BEEF-vdW gives the (10-10) surface of La3RhNi2Sn3 (P-62m) (6.4 Å film) a density of states within about 0.2 eV of the Fermi level of 0.866 states/eV per atom.
DFT (r2SCAN) predicts that a Cl_Te center in Sc7Te (Cmcm) (substituted fraction x = 1/4) has a substitution energy of 0.34 eV.